vacant O site near the boundary between HfO₂ and GaN(0001), interface 1, GaN (0001) (Ga face)/amorphous HfO₂, d = 2.5 Å into the HfO₂, site bonded to 3 Hf atoms | HSE (remark: one site in one model; the defect moves or rebonds away from this site; a lower structure may be missing; this method missed its lab check) | effective Hubbard correlation energy U of the defect at charge +1: -0.90 eV
monoclinic hafnium(IV) oxide, substitutional Br impurity at the O site (BrO), on O bonded to 3 Hf at 2.08 Å on average, magnetization 1 μB per cell at charge +2 and 0 μB per cell at charge +1 | HSE (remark: it has rearranged away from the named sites; one charge is never the lowest (negative U)) | (+/2+) charge transition level above the VBM: 0.66 eV | (+/2+) charge transition level below the CBM: 5.06 eV